formula & theory & remark & Cahill-Pohl minimum thermal conductivity at 300 K [W/m·K] & glass-limit thermal conductivity from Cahill's formula for T ≫ Θ$_D$ [W/m·K] & P-wave velocity V$_P$ [km/s] & transverse sound velocity [km/s] \\
\hline
amorphous Al–Si–La–O (25 at.% Al, 7.3 at.% Si, 6.2 at.% La and 61.5 at.% O) & r²SCAN+rVV10 & a learned potential made the glass & 1.2 & 1.4 & 6.35 & 3.46 \\
amorphous Zn–Sn–Ga–O (34.4 at.% Zn, 8.1 at.% Sn, 2.7 at.% Ga and 54.8 at.% O) & r²SCAN+rVV10 & a learned potential made the glass & 0.95 & 1.1 & 5.11 & 2.51 \\
amorphous Zr–Ba–Hf–O (19.5 at.% Zr, 12.4 at.% Ba, 5.6 at.% Hf and 62.5 at.% O) & r²SCAN+rVV10 & a learned potential made the glass & 0.77 & 0.84 & 4.61 & 2.38 \\
amorphous PSe (atomic ratio P:Se = 14:86) & r²SCAN+rVV10 & a learned potential made the glass; its conductivities tend to be high & 0.25 & 0.25 & 2.13 & 1.13 \\
amorphous Al–Mg–Si–O (28 at.% Al, 9.5 at.% Mg, 3.7 at.% Si and 58.8 at.% O) & r²SCAN+rVV10 & a learned potential made the glass & 1.4 & 1.8 & 7.52 & 4.18 \\
amorphous SiTeSe (atomic ratio Si:Te:Se = 5:32:63) & r²SCAN+rVV10 & a learned potential made the glass; its conductivities tend to be high & 0.24 & 0.24 & 2.13 & 1.15 \\
amorphous Ti–Ge–Hf–La–O (12.1 at.% Ti, 10.5 at.% Ge, 8.8 at.% Hf, 2.4 at.% La and 66.3 at.% O) & r²SCAN+rVV10 & a learned potential made the glass & 0.94 & 1.0 & 4.96 & 2.63 \\
amorphous Hf–Mg–Nb–Al–O (22.7 at.% Hf, 6.7 at.% Mg, 3.5 at.% Nb, 2.5 at.% Al and 64.6 at.% O) & r²SCAN+rVV10 & a learned potential made the glass & 0.97 & 1.1 & 5.01 & 2.59 \\
amorphous Si–Ge–O (31.7 at.% Si, 1.7 at.% Ge and 66.7 at.% O) & r²SCAN+rVV10 & a learned potential made the glass; the cells have voids & 0.99 & 1.1 & 5.77 & 3.44 \\
amorphous Ti74Ba26 oxide & r²SCAN+rVV10 & a learned potential made the glass & 0.94 & 1.1 & 5.28 & 2.78 \\
amorphous Sb46Ge13Se41 & r²SCAN+rVV10 & a learned potential made the glass; its conductivities tend to be high & 0.29 & 0.29 & 2.42 & 1.32 \\
amorphous GeAsTe (atomic ratio Ge:As:Te = 10:13:77) & r²SCAN+rVV10 & a learned potential made the glass; its conductivities tend to be high & 0.23 & 0.23 & 2.15 & 1.15 \\